* amorphous indium-zinc oxide (1:5 In:Zn), Zn atom (bonded to 3 O at 1.89 to 1.92 Å), melt-quench model no. 3, without defects: HSE06 on r2SCAN geometries (remark: such values missed their lab check; a learned potential made the glass) ⁶⁷Zn NMR quadrupolar coupling parameter C_Q 53.9 MHz
* a-HfO2, reaction Hf-O + H2S → Hf-SH + H-O of one molecule with one Hf-O bond, one typical bond, r = 2.01 Å, θ(Hf–O–Hf) = 104°/137° to it, nearest neighbors of attacked Hf: 5 O, of leaving O: 3 Hf: r2SCAN+rVV10 (remark: barely checked against measurements; a learned potential made the glass; other bonds change too; probably about 0.2 eV too low, to judge by coupled cluster on molecules; the search is unsure in glasses with a metal; the attacked bond doesn't fully break) energy of the transition state with respect to the separated reactants (free molecule and glass) 4.80 eV, activation energy relative to the molecule's lowest-energy state next to the bond 0.15 eV
* Al3Ni2 (P-3m1), free-standing (11-20) slab, 1.4 nm thick,, number of atomic layers N = 7: RPBE on rescaled r2SCAN geometries Fermi-level DOS per atom 0.412 states/(eV atom)
* hexagonal BN, Be-on-B substitution adjacent to an Al-on-B substitution (Be_{B}–Al_{B}), at the measured lattice, charge -1, atom: Be with 3 N at 1.55 to 1.62 Å, part of the defect: PBEsol ΔSCF on r2SCAN geometries (remark: such values missed their lab check, which had only other elements) Be 1s XPS chemical shift vs. Be on the B site (q = -1) 1.01 eV
* alpha-Al2O3 (R-3c), Ni-on-Al substitution (Ni_{Al}), net spin moment: 0 μB for charge +1, 1 μB for charge 0: r2SCAN (remark: such energies were too low in their lab check) vertical PL energy, conduction band electron captured by the defect at q = +1 4.79 eV, vertical defect-to-conduction-band transition energy, initial charge 0 6.87 eV, vertical photoluminescence energy for hole capture at charge 0 0.28 eV, E_abs for hole photoemission to the valence band from q = +1 (vertical) 2.36 eV
* AlRu (Pm-3m), pair of substitutional copper (replacing ruthenium) and interstitial nitrogen atoms, CsCl prototype, 108-site supercell, pair distance 4.69 Å, 1 common host neighbour, N coordinated by 2 Al and 4 Ru: r2SCAN change in relaxation volume upon pair formation 0.0 Å3, greatest distance moved by a host atom 0.33 Å, q_Bader(Cu) -0.70 e, closest Cu-Al contact 2.63 Å, Cu off-site displacement 0.02 Å, q_Bader(N) -1.69 e
* scandium and tungsten co-doped tetragonal-phase HfO2 (P42/nmc), at 6.25% and 3.12% of cation sites, respectively, unstressed, disorder represented by a single Hf29Sc2WO64 quasirandom cell: r2SCAN (remark: the same calculation in r2SCAN+rVV10 missed its lab check; the tetragonal cell has distorted in this method) energy relative to the polar orthorhombic Pca2_1 phase 64.5 meV per formula unit
* wurtzite ZnO (P63mc), Sn-on-Zn substitution adjacent to a N-on-O substitution (Sn_{Zn}–N_{O}), charge +1, Cs symmetry, local vibrational mode: the only one found about its light atoms, mainly a stretch of Sn-N: HSE06 at r2SCAN's lattice (remark: its lab check passed, but had no case like this) mode frequency (harmonic) 744 cm^-1
* β-Si3N4, C-on-Si substitution adjacent to a C-on-Si substitution (C_{Si}–C_{Si}), lowest-energy configuration for each charge state: DD-r2SCAN (remark: not checked against measurements) relaxation volume at charge +1, Fermi level at the top of the valence band -15.1 Å3, relaxation volume of the defect with charge +1, electron chemical potential at the CBM -12.8 Å3
* α-cristobalite SiO2(101) with 4.9 single silanols per nm², band of the bend of OH bonded to Si (mixed with the Si-O stretch of OH bonded to Si; motion of the slab's own bonds; 5 modes per cell) at the reacting site after the step O-SiMe3* + Al2Me6 → O-Al2Me5* + SiMe4 (earlier: SiMe3(NMe2) binds at O-H and loses NMe2 as HNMe2), 1.6 nm² cell: r2SCAN+rVV10 (remark: not checked against measurements; the product may have lower forms) infrared intensity per cell for polarization perpendicular to the surface 320 km/mol
* W (Im-3m), ordered alloy with Ag substituting for 1 of 16 W atoms, neutral W15Ag supercell, space group Pm-3m: PBEsol average cell edge a reduced to the host unit cell 3.158 Å
* parallel bilayer of GaSe-type AlSe on ZrS2 midway between AbC AbbA and AbC BccB stacking, stacking listed bottom to top, anions in uppercase, layers strained to a common in-plane lattice constant: HSE06-D3(BJ) on r2SCAN+rVV10 geometries (remark: not checked against measurements) dipole potential step (upper vacuum relative to lower vacuum) 45.4 mV
* amorphous In2O3, O atom (bonded to 3 In; 2.85 Å from the defect) at an O vacancy holding one H (charge +1; as H on metal; the missing O was bonded to 4 In; nearest metals In at 1.9 Å, In at 2.2 Å, In at 2.2 Å, In at 2.7 Å and In at 3.4 Å): r2SCAN (remark: not checked against measurements; a learned potential made the glass; without the cell's charged background, about 0.2 eV higher per unit of positive charge; with the core hole its sign may differ) initial-state O 1s binding energy relative to the average for oxygen in the defect-free film -0.26 eV, O 1s BE shift (initial state only, same atom, defective minus pristine) 0.17 eV
* ZrSiO4 (I41/amd), Y-on-Zr substitution adjacent to an Y-on-Zr substitution (Y_{Zr}–Y_{Zr}), lowest-energy configuration for each charge state: HSE06 (remark: the pair may not be bound; not checked against measurements) change in defect formation energy at -1.5% volumetric strain under hydrostatic deformation, charge state -2, Fermi level at the VBM 377 meV, change in defect formation energy at +1.5% volumetric strain under hydrostatic deformation, charge state -2, Fermi level at the VBM -375 meV, ΔE_form (-2% biaxial strain, (001) plane, q = -2, E_F at VBM) 653 meV, ΔE_form (+2% biaxial strain, (001) plane, q = -2, E_F at VBM) -598 meV, formation enthalpy change of the defect in charge state -2 with uniaxial loading along [100] to -1% strain, preferred orientation, Fermi energy at the valence-band edge 151 meV, formation enthalpy change of the defect in charge state -2 with uniaxial loading along [100] to +1% strain, preferred orientation, Fermi energy at the valence-band edge -146 meV
* beta-Ga2O3 (C2/m), Ir-on-Ga substitution (Ir_{Ga}), Ga sublattice position coordinated by 6 O atoms, mean separation 2.00 Å, total spin magnetization 2 μB (charge state +2), 1 μB (charge state +1): DD-r2SCAN (remark: such values missed their lab check) vertical PL energy, conduction band electron captured by the defect at q = +2 3.09 eV, vertical defect-to-conduction-band transition energy, initial charge +1 4.73 eV
* zircon-type HfSiO4, Si-on-Hf antisite defect (Si_{Hf}), net spin moment: 0 μB for charge 0, 1 μB for charge -1: HSE06 (remark: such barriers missed their lab check, and real ones can be far lower) E_b (Marcus), electron capture, q = 0 0.00 eV